| formula | space group | case | theory | remark | result |
|---|---|---|---|---|---|
| monoclinic gallium oxide | - | indium-gallium pair (In(Ga)–Ga(i)), ground-state configuration in each charge state | DFT-HSE06 | not checked against measurements | thermodynamic transition level ε(+3/+1) relative to the valence band maximum at a hydrostatic volumetric strain of -1.5% 3.621 eV; thermodynamic transition level ε(+3/+1) relative to the valence band maximum at a hydrostatic volumetric strain of +1.5% 3.453 eV; CTL (+3/+1) referenced to the valence band edge, -2% in-plane biaxial strain on (001) 3.747 eV; CTL (+3/+1) referenced to the valence band edge, +2% in-plane biaxial strain on (001) 3.280 eV; ε(+3/+1) − E_VBM under [100] uniaxial stress at -1% strain 3.561 eV; ε(+3/+1) − E_VBM under [100] uniaxial stress at +1% strain 3.515 eV |
| P42/nmc-phase ZrO2 whose cation sites are 12.5% Y and whose O sites are 3.12% vacant, the vacancies compensating the dopant | - | in-plane lattice fixed to the polar phase's (001) plane at 0% biaxial strain, most stable orientation of this phase, one Zr28Y4O62 special quasirandom structure | r²SCAN+rVV10 | the tetragonal cell is distorted, and is tetragonal only on average | effective coordination of Y atoms 7.5; average first-shell bond length of Y 2.332 Å; effective coordination of Zr atoms 6.5; average first-shell bond length of Zr 2.152 Å; effective coordination of O atoms 3.4; average first-shell bond length of O 2.169 Å |
| AlF3 (aluminum fluoride) | - | primary knock-on aluminum atom, α-AlF3, 6 F neighbours, 176-atom supercell at 0 K, PKA direction [-0.73 1 -0.27 0.68], 43° from the closest bond direction, impact parameter 0.8 Å with the F atom 3.6 Å ahead, single trajectory at E_PKA = 29.7 eV | DFT-r2SCAN | not checked against measurements | E_stored (relaxed defect configuration) 6.52 eV |
| H-doped anatase TiO2 (I41/amd) with 3.12% of the O sites substituted (1.8×10²¹ cm⁻³) | - | neutral dopants in a periodic supercell, undoped r2SCAN lattice parameters, without SOC | LAK on r²SCAN geometries | not checked against measurements | rms electron–impurity matrix element times supercell volume at momentum transfer 0.66 Å⁻¹, 0.12 eV from the band edge 9 eV Å³ |
| SiO2 on Si0.75Ge0.25(001) strained to the silicon lattice | - | Si dangling bond (backed by two Si and one Ge, a centre of the Pb family) near the interface, 0.9 Å into the Si0.75Ge0.25 from interface 1, total charge 0, reaction: Si-H + H2S → Si-SH + H2 | DFT-r2SCAN | one path at one site in one model; the products have a lower arrangement; not checked against measurements | backward barrier 1.05 eV |
| the transition state of the gas-phase silylation Co(tmeda)Cl2 + SiHCl3 → Co(SiCl3)(tmeda)Cl + HCl | - | quartet path; tmeda: tetramethylethylenediamine | ωB97X-D3(BJ) | - | distance between the H and Cl atoms of the bond being made 1.35 Å; MBO(H···Cl) for the bond being formed 0.76 |
| Si(100)-2×1 fully terminated by H–Si–Si–H dimers | - | reaction Si-H* + InCp → Si-In* + CpH (ligand exchange on a hydrogen-ended surface), periodic cell with a 1.18 nm² cross section | r²SCAN+rVV10 | not checked against measurements | forward barrier from the adsorbed state 1.21 eV; E(TS) − E(separated reactants) 0.88 eV; reverse energy barrier from the product state before desorption 0.60 eV; effective activation barrier E_eff (maximum height of any state above any preceding state, desorption included) 1.21 eV |
| monoclinic BiSbTe3 | P2/m | interstitial fluorine (F(i)), ordered compound, μ_i set to the pure elements | r²SCAN+rVV10 with HSE06 band edges | an unsure finite-size correction; a lower state may be missing; not checked against measurements | formation energy for E_F in the middle of the band gap -2.38 eV; thermodynamically stable charge state at E_F = E_VBM + E_g/2 -1 e |
| orthorhombic Pd2In | Pnma | - | DFT-PBEsol | not checked against measurements | ballistic conductance per unit area across the (001) plane 0.679 ×10¹⁵ S/m²; ballistic conductance per unit area across the (100) plane 0.418 ×10¹⁵ S/m²; ballistic conductance per unit area across the (010) plane 0.608 ×10¹⁵ S/m²; ballistic conductance per unit area across the (110) plane 0.544 ×10¹⁵ S/m²; ballistic conductance per unit area across the (101) plane 0.496 ×10¹⁵ S/m²; ballistic conductance per unit area across the (011) plane 0.662 ×10¹⁵ S/m² |
| GaN (gallium nitride) | - | indium-magnesium pair (In(Ga)–Mg(Ga)), charge 0, spin 1/2, about C1 symmetry, nucleus: N with 3 Ga at 1.91 Å and 1 Mg at 2.05 Å, with the most spin | DFT-HSE06 | may not be the lowest state of this charge; the cell is far too small for this state; sensitive to the k-mesh | principal component of A(¹⁴N) with the smallest absolute value -1.37 MHz; intermediate-magnitude principal value of the ¹⁴N hyperfine tensor -1.38 MHz; principal ¹⁴N hyperfine coupling constant of largest magnitude 10.8 MHz; part of the ¹⁴N hyperfine constant a_iso due to core-electron spin polarization -4.16 MHz |
| Si3N4 on the polar faces of Al0.25Ga0.75N | - | N dangling bond (backed by two Ga and one Al) (charge +1; 0.6 Å into the Al0.25Ga0.75N from the interface at the N face (000-1) of Al0.25Ga0.75N; nearest its centre are N at 0.0 Å, Si at 1.8 Å and Al at 1.9 Å) in a stack | PBEsol on HSE06 geometries | atoms' shifts narrowly missed their lab check; one small model of the interface; the defect has rebonded away from its first site | change in N 1s binding energy on introducing the defect (initial-state model, single-atom value, highest among 3 kinds of site 3.2 Å from the defect centre) 0.49 eV; mean initial-state N 1s core-level shift (CLS) in binding energy due to the defect for 2 atoms at 3.3 Å from its centre 0.35 eV |
| α-quartz silica | - | carbon-magnesium pair (C(O)–Mg(Si)), ground-state configuration in each charge state | DFT-HSE06 | the spin is unsure; its two charges lie on unlike sites or axes; not checked against measurements | acceptor ionization energy (0/−) 5.05 eV |
| amorphous In-Ga-Zn oxide (In:Ga:Zn = 2:1:3) | - | In atom (bonded to 6 O; 3.96 Å from the defect) at an O vacancy (charge 0; the missing O was bonded to 2 In and 2 Zn; nearest metals In at 1.6 Å, Zn at 1.8 Å, In at 2.3 Å, Zn at 2.5 Å and Zn at 3.4 Å) | HSE06 on r²SCAN geometries | such values missed their lab check, which had only other elements; a learned potential made the glass | ¹¹⁵In quadrupole coupling C_Q (eQV_zz/h) 151 MHz |
| C | Fd-3m | Au on C's site, charge -1, spin 1, about C3v symmetry, nucleus: C with 4 C at 1.50 to 1.57 Å, 2.57 Å from the atom with the most spin, mean of 6 alike | r²SCAN on HSE06 geometries | - | Voronoi spin population of the atom 0.006 electrons |
| an O vacancy with added H and F near the interface of amorphous SiO2 on amorphous InGaZnO4 | - | 6.4 Å into the amorphous InGaZnO4 from interface 1 | DFT-HSE06 | one site in one model; a nearby site is lower; a lower state of another sort isn't counted; a lower structure may be missing; not checked against measurements | defect passivation energy versus isolated H2 and F2 molecules, negative if exothermic, E_F at mid-gap of amorphous InGaZnO4 -5.20 eV; passivation reaction energy (negative if exothermic) from HF, Fermi level at mid-gap of amorphous InGaZnO4 -2.29 eV |
| rhombohedral ZnInGaO4 (indium gallium zinc oxide) | R3m | silver incorporated on the zinc sublattice (Ag(Zn)), ordered structure, +1 charge state | DFT-r2SCAN | - | on-site force constant of Ag along the softest direction 11.0 eV/Å²; on-site force constant of Ag along the intermediate principal axis 11.0 eV/Å²; on-site force constant of Ag along the stiffest direction 27.4 eV/Å² |